Simulation summary

| compound | symmetry | case | theory | remark | result |
|---|---|---|---|---|---|
| B2CdO6Zr | No. 148 | (0001) in-plane biaxial strain of +2% | HSE06@PBE | - | calculated band gap 5.25 eV |
| GeSi3 | P2/m | -1.6% biaxial strain in the (100) plane | DFT-r2SCAN | - | volume 20.2 Å³ per atom |
| F6Hg2Ni | No. 136 | - | DFT-r2SCAN | - | net moment 0.22 μB per atom |
| RuS2 | No. 164 | - | DFT-r2SCAN | doubtful: it includes the strain energy of another functional's geometry | energy relative to the pyrite structure 400.0 meV/atom |
| GaN5Sr6 | No. 193 | (0001) in-plane biaxial strain of +1% | SevenNet-l3i5+D3(BJ) (machine-learned potential) | - | energy relative to the unstrained cell 1.768 meV/atom; mean in-plane stress, positive in tension 1.360 GPa |
| Cu3Mn | No. 65 | ε_[010] = +0.75%, uniaxial | DFT-PBEsol | not the ground state | density of states within about 0.2 eV of the Fermi level 0.469 states/eV per atom; mean Fermi velocity 4.332 10⁵ m/s; spin polarisation near the Fermi level -29.27 %; largest spin moment on one atom 3.177 μB; energy relative to the unstrained cell 0.150 meV/atom; uniaxial stress, positive in tension 0.602 GPa |
| Al2PAs | R3m | - | PET-OMAD-S+D3(BJ) (machine-learned potential) | - | energy of formation -0.43 eV per atom |
| Pb5S2Se2Te | No. 119 | - | DFT-r2SCAN | - | energy of formation -0.42 eV per atom |
| CN4Si2 | No. 41 | - | DFT-PBEsol | doubtful | energy of formation -0.70 eV per atom |
| ScNi6AsP3 | P-6m2 | -2.4% uniaxial strain along [0001] | DFT-PBE | - | density of states within about 0.4 eV of the Fermi level 0.565 states/eV per atom; energy relative to the unstrained cell 4.045 meV/atom; uniaxial stress, positive in tension -3.787 GPa |
| ordered InP0.25As0.75 | No. 215 | - | DFT (LDA) | - | volume 27.2 Å³ per atom |
| HfNbNi2 | No. 123 | - | DFT-r2SCAN | - | calculated band gap 0.00 eV |